Computed values

| formula | system | functional | remark | BDE(0 K) [eV] |
|---|---|---|---|---|
| gas-phase dissociation BCl(NMe2)2 → BCl(NMe2) + NMe2 | - | PBE0-D3(BJ)//ωB97X-D3(BJ) | not checked against measurements | 4.56 |
| cleavage of the B(SH)2–SH bond in gas-phase B(SH)3 | - | r²SCAN-D4//ωB97X-D3(BJ) | not checked against measurements | 4.09 |
| gas-phase dissociation SiH2Et2 → SiHEt2 + H | - | r²SCAN-D4//ωB97X-D3(BJ) | not checked against measurements | 3.77 |
| reaction MoHF4(g) → MoHF3(g) + F(g) | - | PBE0-D3(BJ)//ωB97X-D3(BJ) | not checked against measurements | 3.74 |
| cleavage of the Co(OH)–OH bond in gas-phase Co(OH)2 | - | ωB97M-V//ωB97X-D3(BJ) | not checked against measurements; spin-contaminated | 4.25 |
| gas-phase diatomic OH dissociating to O + H | - | PBE0-D3(BJ)//ωB97X-D3(BJ) | not checked against measurements | 4.31 |
| gas-phase dissociation EtSH → CH3CHSH + H | parent molecule: ethanethiol | ωB97M-V//ωB97X-D3(BJ) | not checked against measurements | 3.95 |
| the gas-phase dissociation O3 → O2 + O | parent molecule: ozone | B2GP-PLYP-D3(BJ)//ωB97X-D3(BJ) | not checked against measurements | 0.16 |
| cleavage of the O2–SiH3 bond in gas-phase SiH3OO | parent molecule: silylperoxyl radical | B2GP-PLYP-D3(BJ)//ωB97X-D3(BJ) | not checked against measurements | 1.97 |
| reaction Mo(O)H2(g) → MoH2(g) + O(g) | - | B2GP-PLYP-D3(BJ)//ωB97X-D3(BJ) | not checked against measurements | 6.64 |
| reaction PtOF(g) → PtF(g) + O(g) | - | CCSD(T)//ωB97X-D3(BJ) | not checked against measurements; a ground state's spin is unsure | 4.35 |
| the gas-phase dissociation AsMe2 → AsMe + CH3 | - | r²SCAN-D4//ωB97X-D3(BJ) | not checked against measurements | 2.39 |
| gas-phase dissociation Co(MeCp) → Co + MeCp | - | CCSD(T)//ωB97X-D3(BJ) | not checked against measurements | 3.33 |
| reaction CF2(g) → CF(g) + F(g) | - | CCSD(T)//ωB97X-D3(BJ) | not checked against measurements | 5.28 |
| gas-phase dissociation isoprene → CH3C(CH2)CHCH + H | parent molecule: 2-methyl-1,3-butadiene | CCSD(T)//ωB97X-D3(BJ) | not checked against measurements | 4.73 |
| the gas-phase dissociation SiH3(dmp) → SiH2(dmp) + H | dmp: 3-dimethylaminopropyl | ωB97M-V//ωB97X-D3(BJ) | not checked against measurements | 3.88 |